formula, case, functional, remark, result
amorphous In-Ga-Zn oxide (In:Ga:Zn = 1:1:2), "O atom (bonded to 1 In and 2 Zn at 1.92 to 2.11 Å), defect-free, quenched sample 4", r2SCAN meta-GGA, such values missed their lab check; a learned potential made the glass, ¹⁷O quadrupolar coupling constant C_Q -1.50 MHz; η_Q 0.32
β-gallium oxide, "point defect Ga_{i}, net spin 0 μB at charge +3 and 1 μB at charge +2", r2SCAN meta-GGA, one charge is never the lowest (negative U), ΔQ (+3/+2) 2.93 amu^½ Å; maximum ionic displacement between the +3 and +2 charge states 0.20 Å
"dissociative electron ionisation of an isolated WO2I molecule giving neutral WOI, O⁺ and 2 outgoing electrons", -, ωB97M-V//ωB97X-D3(BJ), not checked against measurements, thermochemical threshold E_th(0 K) 20.75 eV
"dehydrated a-SiO2 (1.4 free OH nm⁻², strained and exposed Si)", "reaction AsH3 → AsH2* + H* (with the H going to the surface's O, opening one of the surface's Si-O bonds), 1.45 nm² cell", r2SCAN+rVV10, not checked against measurements; one patch of a glass that a learned potential made; the slab has a lower form, "reaction energy with the products still adsorbed, referenced to the separated reactants -1.25 eV"
an isolated pair of neutral Mo and Pd atoms, "lowest electronic state found, classical scattering by the repulsive part of the potential, by centre-of-mass energy", scalar-relativistic PBE0, not checked against measurements, momentum transfer cross-section σ_mt at a collision energy of 100 eV 4.60 Å²; momentum transfer cross-section σ_mt at a collision energy of 300 eV 3.04 Å²; momentum transfer cross-section σ_mt at a collision energy of 1000 eV 1.79 Å²; momentum transfer cross-section σ_mt at a collision energy of 3000 eV 0.968 Å²
amorphous phase of In-Ga-Zn-O with 1:3:6 cation stoichiometry, "Zn atom (bonded to 4 O; 2.46 Å from the defect) at interstitial H (charge -1; as a hydroxyl; nearest metals Ga at 2.4 Å, Zn at 2.5 Å, Zn at 2.6 Å, Zn at 2.7 Å and Ga at 2.9 Å)", r2SCAN meta-GGA, "such values missed their lab check; a learned potential made the glass; metals trap two of the electrons, and in HSE06 such forms are almost never as stable as charge +1; includes a lasting rearrangement of the glass", ⁶⁷Zn quadrupole coupling constant (C_Q) 20.7 MHz; η_Q 0.55
"4-atom Ru cluster on TiN(111), with a full layer of O in the places of the next N, and H on one O in three", "lowest form found, unreacted with the surface", RPBE, the same calculation in r2SCAN+rVV10 missed its lab check; rests on an intact structure that is metastable against reacting with the surface; its magnetic state differs between methods; an idealized termination, "binding energy per atom relative to isolated adatoms (positive = bound) 2.01 eV; dissociation energy for loss of one atom as an isolated adatom 3.04 eV; formation energy per atom relative to the bulk metal 2.93 eV; E_bind per atom, free-atom reference (positive = stable) 3.04 eV; energy to split into supported clusters of 2 and 2 atoms 3.96 eV"
amorphous InGaZnO4 of low density (4.75 g/cm³), "In atom (with a share of the trapped electrons; neighbours O at 2.10, 2.16, 2.18, 2.20 and 2.57 Å; nearest metal In at 3.04 Å; 1.93 Å from the defect) at an O vacancy (charge 0; the missing O was bonded to 3 In; nearest metals In at 1.8 Å, In at 1.9 Å, In at 2.3 Å, Ga at 3.2 Å and Zn at 3.6 Å)", LAK on r2SCAN geometries, "such values missed their lab check, which had only other elements; a learned potential made the glass", ¹¹⁵In nuclear quadrupole coupling constant (C_Q) -172 MHz; η_Q 0.87
[CoBr(H2O)5]⁺ dissolved in water, "octahedral, quartet", ωB97M-V/SMD//B3LYP-D4 with 12 explicit outer waters, -, total IAO charge on the outer water molecules 0.38 e
the reaction CCNH* → CCN* + H* on Ni/Si-terminated NiSi(111), -, r2SCAN+rVV10//rev-vdW-DF2, not checked against measurements, "surface reaction energy ΔE, each adsorbate in its own cell -0.18 eV"
O2 adsorbate on Ru(0001), -, rev-vdW-DF2, "this method missed its lab check on binding energies; some starts fell apart, so it may be short-lived", "ΔG_ads (harmonic approximation, 200 °C, 10 Pa) 0.16 eV; ΔG_ads (harmonic approximation, 300 °C, 10 Pa) 0.39 eV; ΔG_ads (harmonic approximation, 400 °C, 10 Pa) 0.62 eV"
reaction Ru(cyclo[CCHCHCHCH])(Cp)* → Ru(Cp)* + cyclo[CCHCHCHCH]* on Al-terminated RuAl(100), -, rev-vdW-DF2, this method missed its lab check, forward activation barrier from the adsorbed reactant 0.68 eV